Computed values

| Compound | Space group | System | Method | Result |
|---|---|---|---|---|
| monoclinic Al₂GaInN₃As | Cm | - | HSE | computed minimum direct band gap 1.399 eV |
| monoclinic ordered AuAlSe₁.₅Te₀.₅ | C2 | - | r²SCANh+SOC | computed minimum direct band gap 1.918 eV |
| 2H-WTe₂ | P6₃/mmc | -1.6% [0001] uniaxial strain | vdW-DF-cx | computed minimum direct band gap 0.989 eV |
| trigonal TlPbCsCl₆ | P312 | - | HSE12 | computed minimum direct band gap 3.579 eV |
| orthorhombic P₂S₃ | Pmn2₁ | - | optB88-vdW | computed minimum direct band gap 2.266 eV |
| rhombohedral PbAg₂SrCl₆ | R-3 | +1.5% [1-100] uniaxial strain | HSE | computed minimum direct band gap 4.856 eV; ΔE vs. the undeformed cell 0.326 meV per atom; uniaxial tensile stress (negative in compression) 0.227 GPa |
| trigonal NbHfLaO₆ | P-31c | -1% equibiaxial strain in (0001) | HSE12+SOC | computed minimum direct band gap 5.909 eV |
| trigonal Nb₂LuK₃O₈ | P-3m1 | - | GGA-PBEsol | computed minimum direct band gap 4.420 eV |